First-principles data

rock-salt TiN, Sb_Ti, 1 in 27
functional: AM05
remark: doubtful: it includes the strain energy of another functional's geometry
substitution energy: 7.5 eV

ZrCuGe2 in P4/nmm, tetragonal, Pd_Cu, 1 in 8
functional: DFT-PBEsol
substitution energy: -0.4 eV

CrB-type NbB, S_B, 1 in 14
functional: DFT-HSE06
substitution energy: 2.2 eV

YAg6Al4 in P-6m2, hexagonal, In_Ag (11-fold site), 1 in 18
functional: DFT-r2SCAN
substitution energy: 0.2 eV

ordered PtSSe0.5Te0.5 in P2_1/m, monoclinic, Br_S (site 1 of 2), 1 in 8
functional: HSE06+D3(BJ)
remark: doubtful: it includes the strain energy of another functional's geometry
substitution energy: 0.8 eV

Pd2In3 in P-3m1, trigonal, Nb_Pd, 1 in 12
functional: WC
remark: doubtful: it includes the strain energy of another functional's geometry
substitution energy: 2.3 eV

fluorite-type AuIn2, Mg_Au, 1 in 8
functional: DFT-HSE06
remark: doubtful
substitution energy: 1.2 eV

V7Ge in Pm-3, Sn substituting for Ge, 1 in 4
functional: DFT-r2SCAN
substitution energy: 1.2 eV